Computed values

r2SCAN meta-GGA predicts that Ga-site Na in CuAu-ordered AlGaAs₂ (ordered phase of the alloy) (remark: this charge state isn't settled) has a shortest Na–As separation, defect charge 0 of 2.68 Å and a Na off-site displacement, q = 0 of 0.31 Å.